DFT results

Task: estimate the DFT (r2SCAN) result for Ba₂LaRuS₂O₄ (I4/mmm) (remark: not the ground state; doubtful: the cell and its end members may not have kept one structure).
Answer: energy of mixing from Ba2LaRuO6 and Ba2LaRuS6 in the Fm-3m structure 120.1 meV/atom

Q: What does DFT (r2SCAN) give for Ba₂LaRuS₃O₃ (Fmm2) (remark: doubtful: the cell and its end members may not have kept one structure)?
A: The energy of mixing from Ba2LaRuO6 and Ba2LaRuS6 in the Fm-3m structure is 67.23 meV/atom.

Q: What does r2SCAN+D3(BJ)-ATM give for Ba₂LaRuS₅O (I4mm) (remark: not the ground state; doubtful: it includes the strain energy of another functional's geometry)?
A: The energy of mixing from Ba2LaRuO6 and Ba2LaRuS6 in the Fm-3m structure is 7.801 meV/atom.